formula; system; method; remark; theoretical change in the gap between the host-like VBM and CBM on doping [eV]
ZnO (P63mc) at a doping level of 2.6×10²¹ cm⁻³ (6.25% substitution of O by Br); periodic neutral impurities, r2SCAN lattice of the undoped host, spin-orbit coupling neglected; LAK on r2SCAN geometries; the same calculation in HSE06 missed its lab check; -0.013
ZnO (P63mc) with La on 6.25% of the Zn sites (2.6×10²¹ cm⁻³); periodic array of neutral dopants, at the undoped r2SCAN lattice, no spin-orbit coupling; DFT-r2SCAN; the same calculation in HSE06 missed its lab check; 0.022
GaN in the P63mc structure containing 9.2×10²⁰ germanium impurities per cubic centimeter on 2.08% of the gallium lattice positions; periodic neutral impurities, r2SCAN lattice of the undoped host, spin-orbit coupling neglected; HSE06 on r2SCAN geometries; this method missed its lab check; -0.127
GaN (P63mc) at a doping level of 1.2×10²¹ cm⁻³ (2.78% substitution of N by Se); periodic neutral impurities, r2SCAN lattice of the undoped host, spin-orbit coupling neglected; TASK on r2SCAN geometries; the same calculation in HSE06 missed its lab check; -0.053
Ge (Fd-3m) with Ga on 3.12% of the Ge sites (1.4×10²¹ cm⁻³); periodic array of neutral dopants, at the undoped r2SCAN lattice, no spin-orbit coupling, conduction band edge taken at L; LAK on r2SCAN geometries; the same calculation in HSE06 missed its lab check; -0.044
crystalline silicon (Fd-3m) with 9.2×10²⁰ cm⁻³ of aluminum impurities occupying 1.85% of the lattice sites; periodic neutral impurities, r2SCAN lattice of the undoped host, spin-orbit coupling neglected; TASK on r2SCAN geometries; the same calculation in HSE06 missed its lab check; -0.105
In2O3 (Ia-3) with Y on 3.12% of the In sites (9.5×10²⁰ cm⁻³); periodic array of neutral dopants, site beside 6 O, at the undoped r2SCAN lattice, site symmetry 2, no spin-orbit coupling; HSE06 on r2SCAN geometries; "this method missed its lab check; another form is close in energy, and other methods may prefer it"; 0.111
Bi-doped InAs (F-43m, 2.8×10²⁰ cm⁻³, 1.56% of As sites substituted); neutral dopants in a periodic supercell, lattice constants fixed at the undoped r2SCAN+rVV10 values, without SOC; LAK on r2SCAN geometries; the same calculation in HSE06 missed its lab check; -0.040
P-doped SiGe (F-43m, 3.7×10²⁰ cm⁻³, 1.56% of Ge sites substituted); chemically ordered alloy, periodic neutral impurities, r2SCAN lattice of the undoped host, spin-orbit coupling neglected; DFT-r2SCAN; the same calculation in HSE06 missed its lab check; -0.017
Si-doped β-Ga2O3 (C2/m, 4.17% of Ga sites substituted, 1.6×10²¹ cm⁻³); neutral impurity under periodic boundary conditions, site surrounded by 4 O, site-symmetry group m (Cs), cell held at the undoped r2SCAN lattice, without spin-orbit coupling; HSE06 on r2SCAN geometries; this method missed its lab check; -0.167
Al-doped SiGe (F-43m, 7.3×10²⁰ cm⁻³, 3.12% of Si sites substituted); chemically ordered alloy, periodic neutral impurities, r2SCAN lattice of the undoped host, spin-orbit coupling neglected; HSE06 on r2SCAN geometries; this method missed its lab check; -0.074
crystalline germanium (Fd-3m) with 2.0×10²⁰ cm⁻³ of indium impurities occupying 0.463% of the lattice sites; periodic charge-neutral doping, pristine r2SCAN lattice constants, SOC not included, using the L-valley conduction band edge; LAK on r2SCAN geometries; the same calculation in HSE06 missed its lab check; -0.030
Ga-doped SiGe (F-43m, 8.7×10²⁰ cm⁻³, 3.7% of Si sites substituted); chemically ordered alloy, periodic neutral impurities, r2SCAN lattice of the undoped host, spin-orbit coupling neglected; HSE06 on r2SCAN geometries; this method missed its lab check; -0.119
Sb-doped 3C-SiC (F-43m) with 3.12% of the C sites substituted (1.5×10²¹ cm⁻³); periodic neutral impurities, r2SCAN lattice of the undoped host, spin-orbit coupling neglected; LAK on r2SCAN geometries; the same calculation in HSE06 missed its lab check; -0.618
InGaZnO4:Hf (R3m, 11.1% substitution on the In site, [Hf] = 1.4×10²¹ cm⁻³); crystalline, separate Ga and Zn layers, periodic dopants (q = 0, site sym. m), undoped r2SCAN cell, w/o SOC; HSE06 on r2SCAN geometries; "this method missed its lab check; another form is close in energy, and other methods may prefer it"; -0.089
Sb-doped SiGe (F-43m, 8.7×10²⁰ cm⁻³, 3.7% of Si sites substituted); chemically ordered alloy, periodic neutral impurities, r2SCAN lattice of the undoped host, spin-orbit coupling neglected; HSE06 on r2SCAN geometries; this method missed its lab check; -0.042